Task: estimate the HSE06 result for substitutional Se on the O site in cubic Ra₂ScSbO₆ (space group Fm3̄m) (16.7% Se doping).
Answer: average distance from the dopant site to its 2 nearest neighbors 2.542 Å and change in average atomic volume 17.39 %

Q: What does r²SCAN give for the (11-20) surface of LiBC (space group P63/mmc) (8.2 Å film)?
A: The E_vac − E_VBM is 4.63 eV.

Task: estimate the TM result for cubic TiMn₂Al (space group Fm3̄m) (remark: doubtful).
Answer: mean density of states in a window of roughly ±0.4 eV centred on EF 0.605 states/eV per atom, spin polarization ratio near the Fermi energy -81.32 % and maximum spin magnetic moment on a single atom 1.809 Bohr magnetons

Task: estimate the r²SCAN result for neutral antisite Pd on the Fe sublattice in tetragonal Fe₂RhPd (space group P4/mmm) (cell size N_atoms = 32).
Answer: mean density of states in a window of roughly ±0.4 eV centred on EF 0.619 states/eV per atom, spin polarization ratio near the Fermi energy 1.86 %, total magnetization of the cell 3.501 Bohr magnetons and maximum spin magnetic moment on a single atom 3.427 Bohr magnetons

Task: estimate the r²SCAN result for monoclinic HfTa₃C₂ (space group C2/m).
Answer: V/N 14.3 A^3/atom

Q: What does r²SCAN give for substitutional In on the Nb site in orthorhombic NbPt₂ (space group Immm) (1/9 substitution)?
A: The ΔE_sub is 1.74 eV.

Task: estimate the mTASK result for trigonal Zr₃TaNb₂N₆ (space group P3m1).
Answer: mean density of states in a window of roughly ±0.4 eV centred on EF 0.292 states/eV per atom

Task: estimate the B1WC result for substitutional Ga on the Si site (site 1 of 2) in orthorhombic SiO₂ (silicon dioxide) (space group Ibam) (1/18 substitution).
Answer: calculated maximum gap around the Fermi energy 6.192 eV, calculated HOMO-LUMO gap 0.657 eV, total magnetization of the cell 1 Bohr magnetons and maximum spin magnetic moment on a single atom 0.171 Bohr magnetons
When undoped SiO2 (phase not stated) is measured, the band gap is 9.0 eV (indirect).

Task: estimate the PBEsol result for F substituting for N (site 2 of 2) in Zr4AuN3 (space group P63/mmc) (1 in 18).
Answer: mean density of states in a window of roughly ±0.4 eV centred on EF 0.428 states/eV per atom

Task: estimate the r²SCAN result for substitutional Zr on the Sn site in orthorhombic Ca₂SnO₄ (calcium orthostannate) (space group Pbam) (1/4 substitution).
Answer: lattice parameter along the a axis 5.740 Å, b 9.741 Å, unit cell dimension c 3.274 Å, average distance from the dopant site to its 6 nearest neighbors 2.125 Å and change in average atomic volume 0.439 %

Q: What does HSE06 give for monoclinic Ni₂Pd₂Au₃In₂ (space group Cm)?
A: The mean density of states in a window of roughly ±0.4 eV centred on EF is 0.312 states/eV per atom and the mixing enthalpy with respect to C2/m Pd₄Au₃In₂ and C2/m Ni₄Au₃In₂ is 24.59 meV/atom.

Task: estimate the HSE06+D3 result for a nanosheet of γ-H₄NI (2-layer slab).
Answer: mean layer spacing 4.528 Å